Relaxed structures from a DFT study of the reaction Si2H6* + Cl* → SiH3SiH2* + HCl* on Si-terminated tetragonal WSi2(112) precovered with 8.0 Cl per nm²

They can include metastable forms and reference structures, such as a clean host or a free molecule. Learned potentials proposed many of the starting structures, and made any amorphous part.

A slab (Cl10Si60W24), relaxed in rev-vdW-DF2 with the first 48 atoms held:
94
Lattice="12.8777 0 0 -3.2607 9.6582 0 0 0 27.5" pbc="T T F"
Si 3.079 3.092 6
Si 9.518 3.092 6
Si -0.154 6.311 6
Si 6.285 6.311 6
Si 3.051 9.531 6
Si 9.49 9.531 6
Si 5.51 2.3 6.67
Si 11.949 2.3 6.67
Si 2.276 5.519 6.67
Si 8.715 5.519 6.67
Si -0.957 8.739 6.67
Si 5.482 8.739 6.67
W 1.479 1.485 7.322
W 7.918 1.485 7.322
W 4.685 4.705 7.322
W 11.124 4.705 7.322
W 1.451 7.924 7.322
W 7.89 7.924 7.322
Si 3.887 0.671 7.973
Si 10.326 0.671 7.973
Si 0.654 3.89 7.973
Si 7.093 3.89 7.973
Si 3.86 7.109 7.973
Si 10.299 7.109 7.973
Si 3.085 3.098 8.643
Si 9.524 3.098 8.643
Si -0.148 6.317 8.643
Si 6.29 6.317 8.643
Si 3.057 9.537 8.643
Si 9.496 9.537 8.643
W 5.493 2.283 9.294
W 11.932 2.283 9.294
W 2.26 5.503 9.294
W 8.699 5.503 9.294
W -0.973 8.722 9.294
W 5.465 8.722 9.294
Si 1.462 1.468 9.946
Si 7.901 1.468 9.946
Si 4.668 4.688 9.946
Si 11.107 4.688 9.946
Si 1.435 7.907 9.946
Si 7.874 7.907 9.946
Si 3.893 0.676 10.616
Si 10.332 0.676 10.616
Si 0.66 3.896 10.616
Si 7.099 3.896 10.616
Si 3.866 7.115 10.616
Si 10.304 7.115 10.616
W -0.153 6.306 11.245
W 6.274 6.309 11.232
W 3.027 9.511 11.211
W 9.488 9.531 11.235
W 3.077 3.083 11.273
W 9.53 3.105 11.309
Si -1.007 8.758 11.847
Si 11.934 2.296 11.907
Si 2.254 5.524 11.907
Si 8.716 5.499 11.897
Si 5.522 2.285 12.006
Si 5.461 8.751 12.019
Si 11.145 4.738 12.641
Si 1.506 7.9 12.64
Si 4.696 4.681 12.731
Si 7.843 7.913 12.742
Si 1.451 1.449 12.796
Si 7.872 1.434 12.807
W 10.322 7.127 13.131
W 3.903 0.662 13.158
W 10.41 0.719 13.195
W 0.672 3.931 13.152
W 7.155 3.96 13.186
W 3.863 7.125 13.208
Si 3.022 3.155 13.832
Si 6.218 6.332 13.796
Si 9.502 9.412 13.838
Si 3.073 9.575 13.817
Si 9.345 2.905 14.041
Si -0.483 8.304 14.159
Si -0.486 5.899 14.421
Si -0.549 2.13 14.509
Si 2.301 5.564 14.53
Si 8.519 5.918 14.483
Si 4.582 1.853 15.164
Cl 6.301 3.155 15.488
Si 4.579 7.939 15.466
Cl 6.296 9.453 15.467
Cl 9.705 3.198 16.104
Cl -0.114 1.791 16.533
Cl -0.909 5.77 16.469
Cl 8.559 6.275 16.524
Cl 2.342 5.256 16.589
Cl 3.27 8.999 16.768
Cl 5.393 6.641 16.888
Cl 3.929 1.707 17.104
